Computed values

Task: estimate the r2SCAN+U+rVV10 result for Br₆CrK₃ (space group P2₁/c).
Answer: hull distance 12 meV atom⁻¹ and density ρ 3.41 g cm⁻³

Task: estimate the r2SCAN result for CoGeTb (space group Pnma).
Answer: ħω_p 1.90 eV, root-mean-square Fermi velocity 1.68 ×10⁵ m/s, λ × ρ0 25.2 ×10⁻¹⁶ Ω m², ħω_p,min 1.82 eV, largest principal value of ωp 1.99 eV and resistivity–mean free path product along the best axis 24.0 ×10⁻¹⁶ Ω m²

Task: estimate the r2SCAN+rVV10 result for S₅SnY₅ (space group C2/m).
Answer: g(EF) 0.19 per eV per atom

Task: estimate the r2SCAN result for Co₂Hf₂In (space group Immm).
Answer: intensity reflection coefficient at 450 nm 50 %, intensity reflection coefficient at 550 nm 51 %, intensity reflection coefficient at 633 nm 54 % and intensity reflection coefficient at 650 nm 55 %

Q: What does r2SCAN give for Co₃Pt₃V₂ (space group Pmmm)?
A: The magnitude of the V spin magnetic moment with spin-orbit coupling is 1.67 μB and the total ms (with SOC) is 0.85 μB per formula unit.

Task: estimate the HSE06 result for RuO₃ (ruthenium(VI) oxide) (space group P6₃22).
Answer: calculated Eg 0.00 eV

Task: estimate the r2SCAN result for Ba₂GaNi₂ (space group C2/c).
Answer: real part of the dielectric function at 633 nm -2.2 and ε″(633 nm) 16

Q: What does r2SCAN+SOC give for Be₂O₇Rb₂Si₂ (space group Pnn2)?
A: The spin splitting of the valence band is 0.00 meV and the spin-splitting energy ΔE (CB) is 0.00 meV.